Simulation summary

compound	case	functional	remark	result
the reaction SiIOCH(CH2N(CH3)2)(CH3)* → SiOCH(CH2N(CH3)2)(CH3)* + I* on Ni/Si-terminated NiSi(111)	-	harmonic transition-state theory on RPBE//rev-vdW-DF2	-	log10 of the forward rate constant in s⁻¹ at 200 °C 11.8; log10 of the forward rate constant in s⁻¹ at 300 °C 11.9; log10 of the forward rate constant in s⁻¹ at 400 °C 12.0; log10 of the site-normalized backward rate constant in s⁻¹ at unit coverages, 300 °C 1.9
reaction Al(hfac)(CH3)2* → Al(hfac)(CH3)* + CH3* on Cu(111)	hfac: hexafluoroacetylacetonate	harmonic transition-state theory on optB88-vdW//rev-vdW-DF2	the same calculation in rev-vdW-DF2 missed its lab check on barriers	log10 of the forward rate constant in s⁻¹ at 200 °C 4.0; log10 of the forward rate constant in s⁻¹ at 300 °C 5.1; log10 of the forward rate constant in s⁻¹ at 400 °C 5.9; log10 of the site-normalized backward rate constant in s⁻¹ at unit coverages, 300 °C 5.5; log10 of the reaction probability per incident gas molecule at 300 °C -5.6
CH2OH* ⟶ CHOH* + H* at the Ni-terminated (100) facet of δ-phase Ni2Si (lattice constants b < a < c)	-	harmonic transition-state theory on rev-vdW-DF2	this method missed its lab check on barriers	log10 of the forward rate constant in s⁻¹ at 200 °C 8.9; log10 of the forward rate constant in s⁻¹ at 300 °C 9.7; log10 of the forward rate constant in s⁻¹ at 400 °C 10.2; log10 of the site-normalized backward rate constant in s⁻¹ at unit coverages, 300 °C 10.6
surface reaction cyclo[CCCH2CH2CCHCH2CH2](ads) → cyclo[CCCH2CH2CHCCH2CH](ads) + H(ads) on Ir(211)	-	harmonic transition-state theory on RPBE//rev-vdW-DF2	-	log10 of the forward rate constant in s⁻¹ at 200 °C 5.1; log10 of the forward rate constant in s⁻¹ at 300 °C 6.5; log10 of the forward rate constant in s⁻¹ at 400 °C 7.5; log10 of the site-normalized backward rate constant in s⁻¹ at unit coverages, 300 °C 4.0
reaction TiBr4* + SiCl3* → TiBr3* + SiBrCl3* on Si-terminated C49-TiSi2(021) (axes a < c < b)	-	harmonic transition-state theory on optB88-vdW//rev-vdW-DF2	the same calculation in rev-vdW-DF2 missed its lab check on barriers; the path may rise further; only an estimate, as no saddle converged; further bonds break past the saddle	log10 of the forward reaction rate per site in s⁻¹ at unit coverages and 200 °C 12.8; log10 of the forward reaction rate per site in s⁻¹ at unit coverages and 300 °C 12.7; log10 of the forward reaction rate per site in s⁻¹ at unit coverages and 400 °C 12.6
scission of surface-bound RhCl(CO)2 into surface-bound RhCl(CO) and CO on Rh(111) predosed with H to 11.9 atoms/nm²	1.01 nm² cell	harmonic transition-state theory on rev-vdW-DF2	this method missed its lab check on clean surfaces' barriers; may be too fast, as any rise to the separated fragments isn't counted	log10 of the forward rate constant in s⁻¹ at 200 °C 11.1; log10 of the forward rate constant in s⁻¹ at 300 °C 11.4; log10 of the forward rate constant in s⁻¹ at 400 °C 11.6; log10 of the unblocked reaction probability per gas-surface encounter at 300 °C (no blocking by the layer) 0.0
the reaction cyclo[CH(CH3)CH2CH2CH2CH2CH2]* → cyclo[C(CH3)CH2CH2CH2CH2CH2]* + H* on Mo(110)	-	harmonic transition-state theory on rev-vdW-DF2	this method missed its lab check on barriers	log10 of the forward rate constant in s⁻¹ at 200 °C 4.2; log10 of the forward rate constant in s⁻¹ at 300 °C 5.7; log10 of the forward rate constant in s⁻¹ at 400 °C 6.7; log10 of the site-normalized backward rate constant in s⁻¹ at unit coverages, 300 °C 4.7; log10 of the reaction probability per incident gas molecule at 300 °C -4.0
reaction Ru(CH3NC(CH3)NCH2)(Me-amd)* → Ru(Me-amd)* + CH3NC(CH3)NCH2* on Al-terminated RuAl(100)	Me-amd: N,N'-dimethylacetamidinate	harmonic transition-state theory on RPBE//rev-vdW-DF2	the barrier may be far too high, as the path may not begin at the reactant's lowest pose	log10 of the forward rate constant in s⁻¹ at 200 °C 4.1; log10 of the forward rate constant in s⁻¹ at 300 °C 5.8; log10 of the forward rate constant in s⁻¹ at 400 °C 7.0; log10 of the site-normalized backward rate constant in s⁻¹ at unit coverages, 300 °C 4.6
Ti(NH3)I4* → Ti(NH2)(HI)I3* on N/Ti-terminated TiN(100)	-	harmonic transition-state theory on rev-vdW-DF2	this method missed its lab check on barriers; further bonds break past the saddle	log10 of the forward rate constant in s⁻¹ at 200 °C -8.3; log10 of the forward rate constant in s⁻¹ at 300 °C -4.5; log10 of the forward rate constant in s⁻¹ at 400 °C -1.8
(CH3)2NNH2* → CH3N(CH3)NH* + H* on Hf/N-terminated HfN(100)	-	harmonic transition-state theory on rev-vdW-DF2	this method missed its lab check on barriers; the program warned about an electronic state; the barrier may be too low, as DFT didn't follow the whole path	log10 of the forward rate constant in s⁻¹ at 200 °C 7.7; log10 of the forward rate constant in s⁻¹ at 300 °C 8.6; log10 of the forward rate constant in s⁻¹ at 400 °C 9.2; log10 of the site-normalized backward rate constant in s⁻¹ at unit coverages, 300 °C -0.7; log10 of the reaction probability per incident gas molecule at 300 °C 0.0
surface reaction Ru(C2H5)Cl(CO)3* + H* ⟶ RuCl(CO)3* + C2H6* on the Ru(0001) slab	-	harmonic transition-state theory on optB88-vdW//rev-vdW-DF2	the same calculation in rev-vdW-DF2 missed its lab check on barriers; a ligand is bound by another atom than usual	log10 of the forward reaction rate per site in s⁻¹ at unit coverages and 200 °C 0.7; log10 of the forward reaction rate per site in s⁻¹ at unit coverages and 300 °C 2.9; log10 of the forward reaction rate per site in s⁻¹ at unit coverages and 400 °C 4.4
reaction Ta((CH3)3CN)(N(CH3)2)2(NH3)* → Ta((CH3)3CN)(HN(CH3)2)(N(CH3)2)(NH2)* on N-terminated ε-TaN(10-11)	-	harmonic transition-state theory on r2SCAN+rVV10//rev-vdW-DF2	the same calculation in rev-vdW-DF2 missed its lab check on barriers	log10 of the forward rate constant in s⁻¹ at 200 °C 6.4; log10 of the forward rate constant in s⁻¹ at 300 °C 7.6; log10 of the forward rate constant in s⁻¹ at 400 °C 8.4; log₁₀ of the backward rate constant kb (s⁻¹) at 300 °C 5.2